DFT results

Within r2SCAN, Ni₄Au₃In₃ (space group P2/m) is found to have a near-Fermi-level density of states (DOS, window half-width ≈ 0.2 eV) of 0.526 states/eV per atom, a Hill-averaged shear modulus GH of 37.07 GPa, an E_VRH of 101.5 GPa, a Voigt-Reuss-Hill Poisson ratio ν_VRH of 0.369, an aggregate compressional wave velocity VP of 3.906 km/s and a polycrystalline shear wave velocity of 1.782 km/s.
tetragonal caesium superoxide (space group I4/mmm) (-1.2% (001) biaxial strain) was studied in PBEsol (remark: doubtful: the average over energy may be far from the value at the Fermi level itself, and can even change the other way), where its near-Fermi-level density of states (DOS, window half-width ≈ 0.2 eV) equals 2.178 states/eV per atom.
RhCu₂Al₄ (space group Cmmm) (-2% (001) biaxial strain) was studied in optB86b-vdW, where its near-Fermi-level density of states (DOS, window half-width ≈ 0.2 eV) equals 0.249 states/eV per atom.
Within LDA, Sc₆TeSe (space group Amm2) is found to have a near-Fermi-level density of states (DOS, window half-width ≈ 0.2 eV) of 1.192 states/eV per atom.
MnAc2O4 (space group I4/mmm) was studied in r²SCAN+SOC, where its near-Fermi-level density of states (DOS, window half-width ≈ 0.2 eV) equals 0.136 states/eV per atom, its maximum local spin moment equals 4.170 Bohr magnetons and its maximum magnitude of the site-projected orbital moment equals 0.002 Bohr magnetons.
Co₃Pt₅ (space group Pmm2) was studied in r2SCAN, where its near-Fermi-level density of states (DOS, window half-width ≈ 0.2 eV) equals 0.872 states/eV per atom, its spin polarization near the Fermi level equals -48.08 % and its maximum local spin moment equals 2.165 Bohr magnetons.
Within BEEF-vdW, Sc₂MnNi₂ (space group Immm) (remark: not the ground state) is found to have a near-Fermi-level density of states (DOS, window half-width ≈ 0.2 eV) of 0.935 states/eV per atom, a spin polarization near the Fermi level of -14.64 % and a maximum local spin moment of 3.324 Bohr magnetons.
Ca₂LaPt₂PdGa₃ (space group Amm2) (at 3 GPa) was studied in HSE12, where its near-Fermi-level density of states (DOS, window half-width ≈ 0.2 eV) equals 0.390 states/eV per atom.
LaIrSbO₆ (space group P312) (-4.5% (0001) biaxial strain) was studied in PBEsol, where its near-Fermi-level density of states (DOS, window half-width ≈ 0.2 eV) equals 0.582 states/eV per atom, its spin polarization near the Fermi level equals -80.39 %, its maximum local spin moment equals 0.612 Bohr magnetons, its energy relative to the unstrained structure equals 44.30 meV/atom and its mean in-plane normal stress in the tension-positive convention equals -11.19 GPa.
Co3Ni (space group R-3m) was studied in PBEsol, where its near-Fermi-level density of states (DOS, window half-width ≈ 0.2 eV) equals 1.068 states/eV per atom, its avg. Fermi velocity vF equals 3.105 10⁵ m/s, its spin polarization near the Fermi level equals -71.93 % and its maximum local spin moment equals 1.730 Bohr magnetons.
Within LDA (VWN), Fe₆AlGe (space group P6̄m2) (FM) is found to have a near-Fermi-level density of states (DOS, window half-width ≈ 0.2 eV) of 0.951 states/eV per atom, a spin polarization near the Fermi level of -3.52 % and a maximum local spin moment of 1.997 Bohr magnetons.
Y₃Fe₂Au (space group P4/mmm) (in the unit cell of Y₃Ru₂Au) was studied in LDA, where its near-Fermi-level density of states (DOS, window half-width ≈ 0.2 eV) equals 1.372 states/eV per atom, its spin polarization near the Fermi level equals -54.84 % and its maximum local spin moment equals 1.424 Bohr magnetons.